First-principles data

Formula	Space group	System	Functional	Remark	Result
m-hafnia	-	Nb-H pair (Nb_Hf–H_i), in its lowest form at each charge	DFT (r2SCAN)	the supercell may bias an open shell's anisotropy; not checked against measurements	lowest diagonal component of the elastic dipole tensor in its principal axes, for charge state -1 and a Fermi level at the valence band edge (positive if it swells the crystal) -2.5 eV; second-largest principal value of the elastic dipole tensor Pij at q = -1 with the Fermi level at the valence band edge (positive sign for expansion) 2.9 eV; elastic dipole tensor, max. principal value (q = -1, EF at VBM, > 0 for expansion) 7.0 eV
monoclinic ZrO2	P21/c	Y on Zr's site next to interstitial H, in its lowest form at each charge	DD-r²SCAN	not checked against measurements	minimum principal component of the elastic dipole tensor for q = 0 (positive = expansive) 4.4 eV; middle principal value of the elastic dipole tensor Pij at q = 0 (positive = expands the crystal) 8.8 eV; elastic dipole tensor, max. principal value (q = 0, > 0 for expansion) 13.9 eV
gallium nitride	-	Be-Si pair (Be_Ga–Si_Ga), in its lowest form at each charge	hybrid DFT (HSE06)	not checked against measurements	minimum principal component of the elastic dipole tensor for q = 0 (positive = expansive) -16.4 eV; middle principal value of the elastic dipole tensor Pij at q = 0 (positive = expands the crystal) -15.9 eV; elastic dipole tensor, max. principal value (q = 0, > 0 for expansion) -14.2 eV
silicon	-	Zn-F pair (Zn_Si–F_i), in its lowest form at each charge	DFT (r2SCAN)	-	lowest diagonal component of the elastic dipole tensor in its principal axes, for charge state -1 and a Fermi level at the valence band edge (positive if it swells the crystal) 5.4 eV; second-largest principal value of the elastic dipole tensor Pij at q = -1 with the Fermi level at the valence band edge (positive sign for expansion) 6.0 eV; elastic dipole tensor, max. principal value (q = -1, EF at VBM, > 0 for expansion) 15.1 eV